Calculated properties

| Formula | System | Theory | Remark | Result |
|---|---|---|---|---|
| otherwise H-covered Si(110) | reaction BCl3(g) → BCl2* + Cl* (dissociative adsorption) at two bonded surface atoms (bare Si and bare Si), 1.25 nm² cell | transition-state theory on HSE06-D3(BJ)//r²SCAN+rVV10 with a ωB97M-V cluster correction | r2SCAN+rVV10 missed its lab check on barriers; a barrierless path may exist | base-10 logarithm of the per-site rate (s⁻¹, per free site) of barrier crossing from the gas at 1 Torr and 400 °C 4.3; base-10 logarithm of the per-site rate (s⁻¹, per free site) of barrier crossing from the gas at 1 Torr and 600 °C 3.8; base-10 logarithm of the per-site rate (s⁻¹, per free site) of barrier crossing from the gas at 1 Torr and 800 °C 3.6; base-10 logarithm of the per-site rate (s⁻¹, per free site) of barrier crossing from the gas at 1 Torr and 1000 °C 3.4; log10 of the rate constant in s⁻¹ from the adsorbed state at 400 °C 11.7; log10 of the rate constant in s⁻¹ from the adsorbed state at 600 °C 11.8 |
| α-cristobalite SiO2(101) with 4.9 single silanols per nm² | reaction O-H* + PO(OMe)3 → O-PO(OMe)2* + MeOH (first ligand exchange), 1.63 nm² cell | transition-state theory on RPBE//r²SCAN+rVV10 | r2SCAN+rVV10 missed its lab check on barriers | base-10 logarithm of the per-site rate (s⁻¹, per free site) of barrier crossing from the gas at 1 Torr and 200 °C -21.7; base-10 logarithm of the per-site rate (s⁻¹, per free site) of barrier crossing from the gas at 1 Torr and 300 °C -18.2; base-10 logarithm of the per-site rate (s⁻¹, per free site) of barrier crossing from the gas at 1 Torr and 400 °C -15.7; log10 of the rate constant in s⁻¹ from the adsorbed state at 100 °C -15.7; log10 of the rate constant in s⁻¹ from the adsorbed state at 200 °C -10.0; log10 of the rate constant in s⁻¹ from the adsorbed state at 300 °C -6.2 |